Computed values

Formula	Space group	Case	Method	Remark	²⁹Si Fermi contact term [MHz]	Anisotropic ²⁹Si hyperfine constant b (A∥ = a + 2b) [MHz]
silicon	-	carbon-zinc pair (C_i–Zn_Si), charge -1, spin 1/2, about C2v symmetry, nucleus: Si with 4 Si at 2.37 to 2.46 Å, 3.84 Å from the atom with the most spin, mean of 2 alike	PBEsol on HSE06 geometries	a lower, rearranged state exists; the isotropic part lacks core polarization	4.98	0.02
4H-silicon carbide	No. 186	cobalt on the silicon site, 4H polytype, charge 0, spin 1/2, on the hexagonal site of Si, about Cs symmetry, nucleus: Si with 4 C at 1.88 to 1.89 Å, 3.12 Å from the atom with the most spin, mean of 3 alike	DD-PBE0 on HSE06 geometries	may be spin-contaminated; the isotropic part lacks core polarization	-21.0	-1.70
alpha-quartz SiO2	P3221	interstitial F, charge 0, spin 1/2, about C1 symmetry, nucleus: Si with 1 F at 1.62 Å and 4 O at 1.62 to 2.04 Å, 2.04 Å from the atom with the most spin	HSE	the isotropic part lacks core polarization	9.38	-0.54
beta-Si3N4	P63/m	interstitial Au, charge 0, spin 1/2, about C3h symmetry, nucleus: Si with 4 N at 1.73 to 1.77 Å, 2.7 Å from the atom with the most spin, mean of 3 alike	HSE	the isotropic part lacks core polarization	3.40	-0.64